DFT results

rev-vdW-DF2 predicts that cyclo[CH$_{2}$CH$_{2}$CH$_{2}$CH$_{2}$CH$_{2}$CH]* → cyclo[CH$_{2}$CH$_{2}$CH$_{2}$CH$_{2}$CHCH]* + H* on Mo(110) (remark: not checked against measurements) has a reaction energy (each species adsorbed separately) of -0.76 eV.

r2SCAN+rVV10 predicts that the reaction ZnEt2 → ZnEt* + Et* (dissociative adsorption) on clean (0001) surface of Ru (surface cell area 1.01 nm²) (remark: not checked against measurements) has a reaction energy (from the separated reactants to the product) of -2.62 eV and a reaction energy (from the separated reactants to the product, at the best site found) of -2.73 eV.